cubic ordered Mg0.25Hg0.75S (space group P-43m)
functional: DD-RSH-CAM with spin-orbit coupling
calculated band gap E_g: 1.69 eV

NiFeHfTi2Mo18S41 (space group P1)
functional: r2SCAN meta-GGA
K_0: 49 GPa

cubic scandium zirconium carbide (ScZr3C4) (space group Pm-3m), (100) slab
functional: the study of adsorption in HSE06+D4 (starting from r2SCAN's structures)
remark: on one of two sides that nearly tie
hydrogen adsorption energy E_ads at the HSE06-D4 level: -1.63 eV

Cu7HgTeI7 (space group R3m)
functional: HSE06 hybrid DFT
calculated E_g (with SOC): 0.98 eV